DFT results

Task: estimate the mBJ result for trigonal SrCa2Te3 in P-3m1.
Answer: hole mass (harmonic mean over directions) 0.411 m_e